When Ba5CaAg4 intermetallic in #12 is calculated with r2SCAN, the mean Bader charge (Ba) is 0.80 e, the mean Bader charge (Ca) is 1.15 e and the mean Bader charge (Ag) is -1.28 e. We ran r2SCAN on SrZn3(CO3)4 in #155 and found that its mean Bader charge (Sr) is 1.68 e, its mean Bader charge (Zn) is 1.47 e, its mean Bader charge (C) is 2.38 e and its mean Bader charge (O) is -1.30 e. When rubidium lead yttrium telluride (RbPbYTe3) in #11 is calculated with r2SCAN+rVV10, the mean Bader charge (Rb) is 0.80 e, the mean Bader charge (Pb) is 0.47 e, the mean Bader charge (Y) is 1.87 e and the mean Bader charge (Te) is -1.05 e. We ran r2SCAN on PdPtCuAl intermetallic in #216 and found that its mean Bader charge (Pd) is -0.77 e, its mean Bader charge (Pt) is -1.57 e, its mean Bader charge (Cu) is 0.28 e and its mean Bader charge (Al) is 2.06 e. When lanthanum palladium gold nitride (La6PdAu2N) in #14 is calculated with r2SCAN, the mean Bader charge (La) is 1.22 e, the mean Bader charge (Pd) is -1.55 e, the mean Bader charge (Au) is -1.96 e and the mean Bader charge (N) is -1.85 e. We ran r2SCAN+rVV10 on potassium thallium silver chloride (KTlAgCl6) in #5 and found that its mean Bader charge (K) is 0.87 e, its mean Bader charge (Tl) is 1.40 e, its mean Bader charge (Ag) is 0.87 e and its mean Bader charge (Cl) is -0.52 e. When Ba2In2Bi2Sb in C2/m is calculated with r2SCAN+rVV10, the mean Bader charge (Ba) is 1.22 e, the mean Bader charge (In) is 0.11 e, the mean Bader charge (Bi) is -0.71 e and the mean Bader charge (Sb) is -1.26 e. When magnesium arsenide in #137 is calculated with r2SCAN, the mean Bader charge (Mg) is 1.60 e and the mean Bader charge (As) is -2.41 e. When C11H9Cl2NO5 in #2 is calculated with r2SCAN+rVV10, the mean Bader charge (C) is 0.43 e, the mean Bader charge (H) is 0.36 e, the mean Bader charge (O) is -1.22 e, the mean Bader charge (N) is -1.38 e and the mean Bader charge (Cl) is -0.24 e. We ran r2SCAN on Ba3Rh2Sn2 intermetallic in #57 and found that its mean Bader charge (Ba) is 1.13 e, its mean Bader charge (Rh) is -1.04 e and its mean Bader charge (Sn) is -0.66 e. When Ta6RuRh intermetallic in #139 is calculated with r2SCAN, the mean Bader charge (Ta) is 0.42 e, the mean Bader charge (Ru) is -1.25 e and the mean Bader charge (Rh) is -1.27 e. We ran r2SCAN on Sc5SiS4 in #87 and found that its mean Bader charge (Sc) is 1.63 e, its mean Bader charge (Si) is -1.96 e and its mean Bader charge (S) is -1.55 e.